First-principles data

With PBE+D3(BJ), we obtain for ordered Ga0.5Al0.5P (P-4m2) (remark: without LO-TO splitting) a highest-frequency Γ mode without LO–TO splitting of 440 cm-1. With DFT-r2SCAN, we obtain for a sheet of TaS2 a vacuum work function of 6.08 eV. Calculations on Ni3Cu3Sn2 (R3m) (at 20 GPa) with vdW-DF-C09 yield a N(E) within ~0.2 eV of EF of 0.403 states/eV per atom. Calculations on InGa3P3As (Cm) with HSE06@PBE yield a calculated bandgap energy of 1.79 eV.